Calculated properties

| Crystal | Space group | Case | Theory | Remark | Result |
|---|---|---|---|---|---|
| ScCu$_6$Si$_2$ | P4/mmm, #123 | $\mathrm{V_{Si}}$[0], 36 atoms/cell | SG4 | - | density of states within about 0.4 eV of the Fermi level 0.372 states/eV per atom |
| Mo4Rh8Co3Ni | Cm | - | GGA-PBEsol | - | net moment 0.13 μB/atom |
| Ca2Nb2O7 | C2/m | (110) surface, 10.9 Å film | HSE | - | calculated smallest direct gap 5.619 eV |
| VNi2Al3 | P4/mmm | - | r²SCAN | - | lattice constant a 2.777 Å; lattice constant c 9.730 Å; density 5.516 g/cm³; mean distance to the nearest neighbour 2.507 Å; shortest distance between two atoms 2.463 Å |
| Ag$_3$O$_4$ | P2$_1$/c, #14 | - | r²SCAN | - | density of states within about 0.4 eV of the Fermi level 0.414 states/eV per atom |
| IrSn | P$\bar{3}$m1, #164 | $\mathrm{Li_{Ir}}$, site fraction 1/18 | r²SCAN+SOC | - | density of states within about 0.4 eV of the Fermi level 0.435 states/eV per atom |
| D024 ZrPt$_3$ | - | $\mathrm{Y_{Zr}}$ (site 2 of 2), site fraction 1/8 | r²SCAN | - | density of states within about 0.4 eV of the Fermi level 0.319 states/eV per atom |
| calcite-type TiBO$_3$ | - | $\mathrm{V_{O}}$[0], 40-atom cell, μ$_i$ = μ$_i$(pure element) | r²SCAN | doubtful: the cells may be in different spin or electronic states, so their differences needn't come from the stated change | defect formation energy 5.81 eV |
| Ca$_2$Zn$_3$Ga$_4$Si | C222, #21 | $\mathrm{Li_{Ga}}$ (site 2 of 3), site fraction 1/12 | r²SCAN | - | lattice constant a 5.886 Å; lattice constant b 5.872 Å; lattice constant c 10.84 Å; mean distance from the doped site to its 4 nearest neighbours 2.584 Å; change in volume per atom 0.663 % |
| matlockite-type EuOCl | - | $\mathrm{F_{O}}$, site fraction 1/8 | HSE | doubtful: the run may have ended in a false, metastable or unconverged electronic or spin state | density of states within about 0.4 eV of the Fermi level 0.278 states/eV per atom; spin polarisation near the Fermi level 100 %; largest spin moment on one atom 6.157 μB |
| PtNi2 | Cmcm | (010) surface, 11.0 Å film | GGA-PBEsol | - | surface energy 2.31 J/m2 |
| Ir4Cu3O12 | Im-3 | - | HSE12s | - | density of states within about 0.4 eV of the Fermi level 0.388 states/eV per atom |
| Sc10Ge4N3 | I4/mmm | neutral Ge vacancy (12-fold site), 34-atom cell | HSEsol | - | density of states within about 0.4 eV of the Fermi level 0.548 states/eV per atom |
| TiFePt$_2$ | I4/mmm, #139 | - | EAM (force field) | - | bulk modulus 221 GPa |
| Y4Hf4Zn7Cd | C2/m | far pair | r²SCAN | - | shortest distance between the two Cd atoms 4.652 Å |
| NbMo2Pt | P42/mmc | neutral Mo vacancy, 32-atom cell, from the pure elements | PET-OMAD-S (machine-learned potential) | - | defect formation energy 2.67 eV |
| CeSi$_2$ | I4$_1$/amd, #141 | (110) facet, slab thickness = 5.7 Å | GGA-PBEsol | - | work function 3.66 eV |
| MoZn3 | Pm-3m | neutral C interstitial, 32-atom cell, Zn-rich | PET-OMAD-S (machine-learned potential) | - | defect formation energy 1.75 eV |
| FePt$_2$Au | P4/mmm, #123 | - | GGA-PBEsol | - | lowest optical phonon at the zone centre (negative if imaginary) 72.70 cm⁻¹ |
| Ba$_5$Bi$_2$O$_2$ | P4/mmm, #123 | $\mathrm{V_{Ba}}$[0] (14-fold site), 36-atom cell, μ$_i$ = μ$_i$(pure element) | r²SCAN+rVV10 | doubtful: it includes the strain energy of another functional's geometry | defect formation energy 4.58 eV |
| SnGe$_8$Si$_3$ | Cm, #8 | - | HSE | - | calculated widest gap near the Fermi level 0.703 eV; calculated gap between filled and empty levels 0.703 eV |
| Y$_2$Pt$_2$Pd$_4$B | I4/mmm, #139 | $\mathrm{V_{Pd}}$[0], 36-atom cell, μ$_i$ = μ$_i$(pure element) | HSE | doubtful: it includes the strain energy of another functional's geometry | defect formation energy 1.76 eV |
| UOs3B2 | P6/mmm | Ir substituting for Os, 11.1% Ir | GGA-PBEsol | - | density of states within about 0.4 eV of the Fermi level 0.773 states/eV per atom; spin polarisation near the Fermi level 27.73 %; net spin moment of the cell 3.526 μB; largest spin moment on one atom 1.206 μB |
| Ti$_3$Nb$_2$Ru$_5$ | P4/mmm, #123 | (110) facet, slab thickness = 6.5 Å | SOGGA | doubtful: it includes the strain energy of another functional's geometry | surface energy 2.78 J/m2 |